First-principles data

With PET-OMat-S (machine-learned potential), we obtain for monoclinic CoPd2 intermetallic in C2/m a softest optical mode frequency at q = 0 (negative if unstable) of 63.47 1/cm. With SevenNet-0 (machine-learned potential), we obtain for tetragonal LaYAgAl intermetallic in P4mm a softest optical mode frequency at q = 0 (negative if unstable) of 57.78 1/cm.